Computed values

r2SCAN meta-GGA run on ZnRh4Hf2Sc (R-3m, rhombohedral) finished: electrons per atom (filled shells, Sc 3d) = 1.8, band centre from the Fermi level (filled shells, Sc 3d) = -3.22 eV, electrons per atom (filled shells, Hf 5d) = 2.9, band centre from the Fermi level (filled shells, Hf 5d) = -3.39 eV, electrons per atom (filled shells, Rh 4d) = 8.4, band centre from the Fermi level (filled shells, Rh 4d) = -3.33 eV
r2SCAN meta-GGA run on Ag2RuLa4 (C2/m, monoclinic) finished: electrons per atom (filled shells, Ag 4d) = 9.7, band centre from the Fermi level (filled shells, Ag 4d) = -5.23 eV